Computed values

Formula & Case & Theory & Te-O(carboxy) bond length [Å] & d_min(Te–Namine) [Å] & Longest Te–N(amine) distance of the ligand [Å] & Te–oxo bond length [Å] & Te–OH distance [Å] \\
\hline
[TeO2(C2H4NO2)2(OH)]⁻ in aqueous solution & distorted octahedral, singlet, ligand bound by 2 amine N and 1 carboxyl O; ligand, in any protonation state: glycinate & B3LYP-D4/C-PCM with no outer waters & 2.148 & 2.258 & 2.286 & 1.851 & 1.994 \\